{"compound": "indium gallium antimonide (In4GaSb5)", "space_group": "R3m, No. 160", "method": "PBEsol", "remark": "without LO-TO splitting", "highest Γ-point phonon frequency [cm-1]": 203}
{"compound": "GeSi4C", "space_group": "P3m1, No. 156", "method": "PBE", "min. optical phonon freq. at Γ (imag. as negative) [cm-1]": 101.0}
{"compound": "Pd2GeSi", "space_group": "Pmn21, No. 31", "method": "WC", "remark": "doubtful: it includes the strain energy of another functional's geometry", "formation energy [eV per atom]": -0.51}
{"compound": "lithium gallium aluminum germanide (Li2GaAlGe2)", "space_group": "R3m, No. 160", "system": "point defect Al_Ga (q = 0), 24-atom supercell, referenced to the pure elements", "method": "optB88-vdW", "remark": "doubtful: it includes the strain energy of another functional's geometry", "energy of formation [eV]": -0.24}
{"compound": "Hf2CoAuSn2", "space_group": "R3m", "system": "(11-20) surface, 4.4 Å film", "method": "PBEsol", "ionization energy [eV]": 4.20}
{"compound": "titanium aluminum oxide (TiAlO3)", "space_group": "R3c, No. 161", "method": "PBE+U", "total magnetic moment per atom [μ_B/atom]": 0.20}
{"compound": "In2BP2As", "space_group": "I-4m2, No. 119", "system": "point defect As_B (q = 0), 30 atoms/cell", "method": "r2SCAN", "remark": "doubtful", "DOS within ~0.4 eV of E_F [states/eV per atom]": 0.221}
{"compound": "calcium nitride chloride (11-20)", "space_group": "R-3m, No. 166", "system": "film thickness 10.9 Å", "method": "HSE06@PBE", "calculated VBM–CBM gap [eV]": 2.21}